Computed values

Q: What does PBEsol give for a neutral Al vacancy (next to 6 Al, 4 Rh and 4 Ru) in RuRh2NiAl4 [P4mm] (32-atom cell)?
A: The DOS near E_F (about ±0.4 eV) is 0.427 states/eV per atom.

Q: What does r2SCAN+rVV10 give for vanadium at the Zr position (4-fold site) in AlNi4Zr5 [P4/m, tetragonal] (1 in 15)?
A: The DOS near E_F (about ±0.4 eV) is 0.722 states/eV per atom, the spin polarization near E_F is 2.20 %, the total magnetic moment per cell is 2.982 μ_B and the maximum atom-resolved spin moment is 2.647 μ_B.

Task: estimate the r2SCAN result for Pd3NiSi3Ge [Pm].
Answer: DOS near E_F (about ±0.4 eV) 0.280 states/eV per atom and ΔH_mix relative to Pd3NiGe4 (Pm) and Pd3NiSi4 (Pm) 3.133 meV/atom

Task: estimate the HSE12 result for a neutral vacancy on the vanadium sublattice (next to 2 S and 4 Se) in MoS3SeV [Pmm2, orthorhombic] (24-atom cell).
Answer: DOS near E_F (about ±0.4 eV) 0.326 states/eV per atom